Simulation summary

InGaZnO4 (amorphous, quench rate = 270 K/ps), Ga atom (bonded to 4 O; 3.62 Å from the defect) at an O vacancy with one H 4.0 Å away (charge -1; as H on metal; the missing O was bonded to 2 In and 1 Ga; the metals nearest to the vacant site are Zn at 1.7 Å, In at 2.0 Å, In at 2.5 Å, Zn at 3.0 Å and Ga at 3.5 Å) by LAK on r²SCAN geometries (remark: such values missed their lab check; a learned potential made the glass; it may ionize in a larger cell; metals trap two of the electrons, and in HSE06 such forms are almost never as stable as charge +1; the sign means little, as η is near 1) => NQCC C_Q for Ga-71 -17.4 MHz
dehydrated a-SiO2 (strained, exposed Si sites, 1.4 free OH nm⁻²), C atom (bonded to 2 H, N and C; one of 4 alike) of intact adsorbed SiH2(NEt2)2, coverage 0.69 × 10¹⁴ cm⁻² by HSE06 ΔSCF on r²SCAN+rVV10 geometries (remark: not checked against measurements; one small patch, and a learned potential made the glass; the surface is metastable, as it has a lower form; at best metastable, as a reacted form is lower) => C 1s core-level shift (CLS) vs. gas-phase BDEAS C bonded to 2 H, N and C 0.93 eV
2H-MoS2 (P63/mmc), N on S's site, 2H polytype, at the measured lattice, charge -1, C3v symmetry by r2SCAN meta-GGA => ⟨d(N–Mo)⟩ over 3 Mo neighbors of the defect N 2.018 Å, net μ_spin 0 μ_B
diamond cubic Si (Fd-3m), S on Si's site next to S on Si's site, net spin 0 μB at charge +2 and 1 μB at charge +1 by HISS (remark: such values missed their lab check) => relaxation energy in charge state +2, from the equilibrium geometry of charge state +1 0.02 eV, electron–phonon coupling strength (Huang–Rhys factor) in charge state +2, from the geometry of charge state +1 0.78, energy of the effective phonon mode at charge +2, 1D configuration coordinate for the +2/+1 transition 26 meV, relaxation energy in charge state +1, from the equilibrium geometry of charge state +2 0.02 eV, electron–phonon coupling strength (Huang–Rhys factor) in charge state +1, from the geometry of charge state +2 0.76, energy of the effective phonon mode at charge +1, 1D configuration coordinate for the +2/+1 transition 26 meV
gaseous ZrCpCl2, name: dichloro(cyclopentadienyl)zirconium by G0W0@ωB97X-D3(BJ)//ωB97X-D3(BJ) (remark: not checked against measurements) => ionization energy of occupied level 7, counted from the highest, degenerate levels grouped 13.9 eV, ionization energy of occupied level 8, counted from the highest, degenerate levels grouped 14.1 eV, ionization energy of occupied level 9, counted from the highest, degenerate levels grouped 14.5 eV, ionization energy of occupied level 10, counted from the highest, degenerate levels grouped 18.3 eV, ionization energy of occupied level 11, counted from the highest, degenerate levels grouped 18.7 eV, ionization energy of occupied level 12, counted from the highest, degenerate levels grouped 23.3 eV
Mo (Im-3m), randomly placed Mn atoms on Mo sites, 3.0 per 100 lattice sites, begun with parallel moments, atoms at rest, averaged over directions by r²SCAN + Kubo-Greenwood on PBEsol geometries (remark: functionals differ widely on it; this functional tends to overestimate metals' moments) => single-spin-channel residual resistivity ρ0 (spin parallel to the initial magnetisation) 33 μΩ cm, spin-down residual resistivity (spin antiparallel to the initial moments) 9.3 μΩ cm
a single V adatom on bare tetragonal W2N(001), of the β-Mo2N type by rev-vdW-DF2 (remark: the same calculation in r2SCAN+rVV10 missed its lab check on barriers; the adatom is metastable, as it's lower once it enters or rearranges the surface; it may sink or react before it hops; functionals disagree on its spin; the surface is metastable, as it has a lower form) => adatom migration barrier for hopping in the most favorable direction 0.853 eV
bare (001) surface of C54-TiSi2, surface Si atom (bonded to 2 Si and 4 Ti, and to Ru of the adsorbate; level with the adsorbate-free surface's top heavy atom) beside intact adsorbed RuCp2, coverage 0.64 × 10¹⁴ cm⁻² by r²SCAN on r²SCAN+rVV10 geometries (remark: the thin slab distorts; the surface is metastable, as it has a lower form; partly dissociated, with a bond stretched by over 18%; a bond of the surface opens) => Si Bader charge (ground state) -0.13 e, Bader charge on Si in the core-hole state, including the charge of the hole -0.90 e